Computed values

1. TaAl3 in No. 139, D022 lattice held at a constant hydrostatic pressure of 8 GPa and strained in tension along [001], other stresses relaxed, stress and strain counted from the state at pressure: r²SCAN (remark: past the first instability in r2SCAN) length of the most stretched Ta–Al bond at 17.5% tensile strain 3.072 Å, length of the most stretched Ta–Al bond at 20% tensile strain 3.112 Å, length of the most stretched Ta–Al bond at 22.5% tensile strain 3.153 Å, length of the most stretched Ta–Al bond at 25% tensile strain 3.193 Å, length of the most stretched Ta–Al bond at 27.5% tensile strain 3.235 Å, length of the most stretched Ta–Al bond at 30% tensile strain 3.277 Å